the AgCuGeTe4Zn (1 2 1) surface (space group I-4) was studied in r²SCAN, where its E_surf equals 0.35 J/m^2.
Ag5Al5La2 (space group Pmmm) was studied in r²SCAN, where its V/N equals 20.0 Å³ per atom.
NbO5V (space group Pnma) was studied in r²SCAN, where its V/N equals 16.5 Å³ per atom.
wurtzite-stannite CdCu2S4Si was studied in r2SCANh, where its magnetic moment equals 0.00 Bohr magnetons per atom.